{"compound": "P63mc GaN containing 2.7×10²¹ cm⁻³ of Mg_Ga substitutional defects (6.25% of Ga sites)", "system": "neutral dopants on a regular lattice, r2SCAN cell of the dopant-free crystal, SOC off", "method": "LAK on r2SCAN geometries", "remark": "not checked against measurements", "Mg contribution to the conduction band minimum [%]": 0.4, "spin splitting at the bottom of the conduction band (E_minority − E_majority) [eV]": 0.016}